DFT results

interstitial H near the interface of SiO2 on Si(001) under 1.5% biaxial tension (5.5 Å into the amorphous SiO2 from interface 1, bonded to 1 O at charge +1, bonded to 1 Si at charge -1) was studied in TASK (remark: one site in one model; shallow levels aren't counted), where its charge state of lowest formation energy with E_F at the silicon valence band edge equals 1 e and its equilibrium charge state at E_F = E_C in Si equals -1 e.
Within r2SCAN, interstitial H near the interfaces of the HfO2/SiO2 stack on Si(001) (depth 0.2 Å in a-SiO2 from interface 1, top Si(001) face/SiO2, binds to 2 Si in charge state +1 and to 1 Si in charge state -1) (remark: one site in one model; shallow levels aren't counted; its depth differs with its charge) is found to have a charge state of lowest formation energy with E_F at the silicon valence band edge of 1 e and an equilibrium charge state at E_F = E_C in Si of -1 e.
a vacant Si site near the boundary between Si3N4 and a Si(001) substrate (3.8 Å deep on the Si side of interface 2, 4 Si bonds at the site) was studied in r2SCAN (remark: one site in one model; shallow levels aren't counted; includes a wider rearrangement of the stack), where its charge state of lowest formation energy with E_F at the silicon valence band edge equals 0.00 e and its equilibrium charge state at E_F = E_C in Si equals -1 e.
Within HSE06, interstitial H near the interface of Si4O5N2 on Si(001) (0.5 Å into the Si from interface 2, bonded to 1 N at charge +1, bonded to 1 Si at charge -1) (remark: one site in one model; shallow levels aren't counted; its depth differs with its charge) is found to have a charge state of lowest formation energy with E_F at the silicon valence band edge of 1 e and an equilibrium charge state at E_F = E_C in Si of -1 e.
a Si dangling bond (backed by three Si) near the interface of HfO2 on Si(001) (0.7 Å into the Si from interface 2, the lower (001) face of Si against HfO2) was studied in HISS (remark: one site in one model; shallow levels aren't counted), where its charge state of lowest formation energy with E_F at the silicon valence band edge equals 1 e and its equilibrium charge state at E_F = E_C in Si equals -1 e.